{"compound": "SnGe", "space_group": "F-43m", "method": "GGA-PBE", "remark": "doubtful", "density of states within about 0.2 eV of the Fermi level [states/eV per atom]": 0.054}